First-principles data

At the DD-RSH-CAM level, an interstitial Li atom (Li_{i}) in stibnite (Sb2S3) (remark: the carriers may be the host's own; a lower state may be missing; a further charge may be stable; this method missed its lab check) shows an only stable charge state q of 1 e.
According to DD-RSH-CAM, Ga replacing Al (Ga_{Al}) in ordered In0.25Al0.75As in P-43m, #215 (an ordered alloy) has an only stable charge state q of 0.00 e.
According to HSE06, Ce on Bi's site in rhombohedral Bi2Se3 in R-3m (remark: a further charge may be stable; this method missed its lab check) has an only stable charge state q of 0.00 e.
At the HSE06 level, Er on Al's site in Ga3AlP4 in P-43m (an ordered alloy) shows an only stable charge state q of 0.00 e.